Simulation summary

crystal; symmetry; system; theory; remark; result
CH3CHNCH3* on Al-terminated NiAl(100); -; -; detailed balance with unit sticking on rev-vdW-DF2; this method missed its lab check on binding energies; "log10(k_d/s⁻¹) for desorption at 200 °C -7.3; log10(k_d/s⁻¹) for desorption at 300 °C -2.9; log10(k_d/s⁻¹) for desorption at 400 °C 0.2"
clean Si-Co-Si trilayer-terminated CoSi2(111); -; Ti atom (bonded to 4 O, and to Co of the surface) of intact adsorbed Ti(OMe)4, surface concentration Γ = 0.91 nm⁻²; RPBE ΔSCF on r²SCAN+rVV10 geometries; "its lab check passed, but had no case like this; its calibration, in a metal, may not carry over; less sure for a transition metal in a compound"; Ti 2p3/2 binding energy (referenced to the Fermi level, calibrated to one measured line) 455.77 eV
Mo3Al; Pm-3n; free-standing 0.61 nm thick (110) film, 7 atomic layers, both faces Mo-terminated and cut 0.87 Å above the next Al layer, 300 K, current along [1-10]; r2SCAN; "not checked against measurements; magnetic here, unlike the bulk, perhaps spuriously; functionals differ widely on its moments"; "conductance per unit width in the ballistic limit (Fermi energy shifted by -0.2 eV) 2.95 G₀/nm; conductance per unit width in the ballistic limit (Fermi energy shifted by -0.1 eV) 3.30 G₀/nm; conductance per unit width in the ballistic limit (Fermi energy shifted by +0.1 eV) 3.95 G₀/nm; conductance per unit width in the ballistic limit (Fermi energy shifted by +0.2 eV) 4.60 G₀/nm"
the gas-phase dissociative electron attachment e⁻ + V(NtBu)Cl3 → V(NtBu)Cl2⁻ + Cl; -; -; r²SCAN-D4//ωB97X-D3(BJ); not checked against measurements; 0 K thermochemical threshold energy 1.77 eV
SiIOCH(CH3)2* → CH3CH(CH3)O* + SiI* on the Si/Ti-terminated C54-TiSi2(131) surface, indexed with a < b < c; -; -; harmonic transition-state theory on r²SCAN+rVV10//rev-vdW-DF2; the same calculation in rev-vdW-DF2 missed its lab check on barriers; "200 °C forward rate constant, log10(k/s⁻¹) 7.9; 300 °C forward rate constant, log10(k/s⁻¹) 8.8; 400 °C forward rate constant, log10(k/s⁻¹) 9.4; log10 of the reverse rate constant in s⁻¹ at 300 °C, per site at unit coverages 6.6"
beta-ZrF4 (-111); -; ligand transfer F* + AlCl(CH3)2 → Cl* + AlF(CH3)2, which hands Cl to a top Zr atom (originally bonded to 6 F), simulation cell with a 1.80 nm² cross-section parallel to the surface; transition-state theory on rev-vdW-DF2//r²SCAN+rVV10; "r2SCAN+rVV10 missed its lab check on barriers; a barrierless path may exist; a higher saddle may lie on the way; a lower path may exist; the products lie above the transition state"; "log10 of the rate per empty site in s⁻¹ for gas-phase reactant at 1 Torr crossing the barrier at 150 °C 4.3; log10 of the rate per empty site in s⁻¹ for gas-phase reactant at 1 Torr crossing the barrier at 250 °C 3.6; log10 of the rate per empty site in s⁻¹ for gas-phase reactant at 1 Torr crossing the barrier at 350 °C 3.1; log10 of the rate constant (s⁻¹) from the adsorbed state at 150 °C 5.9; log10 of the rate constant (s⁻¹) from the adsorbed state at 250 °C 7.3; log10 of the rate constant (s⁻¹) from the adsorbed state at 350 °C 8.3"
amorphous InGaZnO4 (cooled at 3 K/ps); -; 24 In atoms, defect-free, quenched sample 6; HSE06 on r²SCAN geometries; "such values missed their lab check, which had only other elements; a learned potential made the glass"; "avg. ¹¹⁵In QCC magnitude (C_Q, all sites) 204 MHz; mean absolute ¹¹⁵In C_Q of the 13 InO5 sites 219 MHz; mean absolute ¹¹⁵In C_Q of the 10 InO6 sites 184 MHz"
zinc-blende GaAs; #216; complex of a Be-for-Ga substitution and antisite As on the Ga sublattice, charge-state-specific ground-state geometry; HSE06; -; "E(-/0) - E_VBM 1.06 eV; pressure dependence of the (0/-1) level above E_V, d(E_T − E_V)/dP 23 meV/GPa; pressure coefficient of E_C − ε(0/-1) 95 meV/GPa"
Y diffusing along the Σ11 (113)[1-10] STGB of fcc Ir; -; -; RPBE; the same calculation in r2SCAN missed its lab check; "sum of migration energy along [1-10] and any defect formation energy 3.28 eV; sum of migration energy along [33-2] and any defect formation energy 3.88 eV; change in diffusion activation energy from bulk to boundary (direction of lowest activation energy) -0.18 eV; activation energy in the easiest direction minus the bulk value, plus the segregation energy -1.35 eV"
(0001)-oriented beta-Si3N4 with surface concentrations of 6.0 NH2/nm2 and 6.0 NH/nm2; -; "reaction N-Zr(NH2)(NMe2)2* + NH3 → N-Zr(NH2)2(NMe2)* + HNMe2 (co-reactant's ligand exchange; following N-H* + Zr(NMe2)4 → N-Zr(NMe2)3* + HNMe2 and then N-Zr(NMe2)3* + NH3 → N-Zr(NH2)(NMe2)2* + HNMe2; the grafted Zr is bonded to one NH and one NH2 of the surface), calculated in a cell of 1.50 square nanometers"; transition-state theory on HSE06-D3(BJ)//r²SCAN+rVV10 with a ωB97M-V cluster correction; r2SCAN+rVV10 missed its lab check on barriers; "log10 reaction rate (s⁻¹ per free site, from the gas, 1 Torr, 100 °C) -2.3; log10 reaction rate (s⁻¹ per free site, from the gas, 1 Torr, 200 °C) -1.3; log10 reaction rate (s⁻¹ per free site, from the gas, 1 Torr, 300 °C) -0.7; log10 reaction rate (s⁻¹ per free site, from the gas, 1 Torr, 400 °C) -0.2; log10 of the rate constant (s⁻¹) for reaction from the adsorbed state at 100 °C 2.1; log10 of the rate constant (s⁻¹) for reaction from the adsorbed state at 200 °C 4.4"
ZB InAs; -; H-for-As substitution, within the RTA at T = 300 K, neutral vacancy-interstitial-type complex with hydrogen off-center, concentration 1x10^20 cm^-3; HSE06 (partly with r²SCAN force constants) + T-matrix and Boltzmann transport; "the same calculation in r2SCAN missed its lab check; from a small supercell, whose images affect the defect strongly"; "phonon frequency at 50% thermal conductivity accumulation 0.75 THz; cutoff phonon mean free path for 50% accumulation of κ_lat 410 nm"
hydroxylated (101) face of α-cristobalite SiO2 with 4.9 OH nm⁻² present as single silanols; -; "band of the Hf-O stretch of OH bonded to Hf (the higher in wavenumber of 2 such; one mode per cell) at the reacting site after the step O-HfCl2(OH)* + H2O → O-HfCl(OH)2* + HCl (earlier: HfCl4 binds at O-H and loses Cl as HCl, then H2O replaces the grafted group's Cl with OH, releasing HCl), cell covering 1.6 square nanometres"; rev-vdW-DF2; the product may have lower forms; bond length averaged over the stretching bonds 1.905 Å